Computed values

With Ziman's formula (on r²SCAN's electron-phonon coupling, with PBEsol's spin-orbit correction), we obtain for tetragonal Ti<sub>2</sub>MoPb in P4/mmm a temperature coefficient of the phonon-limited resistivity at room temperature (r2SCAN, with any spin-orbit correction) of 0.374 % per K. Calculations on Ni5HoB2 in #71 with r²SCAN+rVV10 yield a volumetric mass density of 9.21 g/cm3, a decomposition energy ΔE<sub>d</sub> (compound minus competing phases) of 12 meV per atom and a total DOS at the Fermi energy of 0.50 per eV per atom.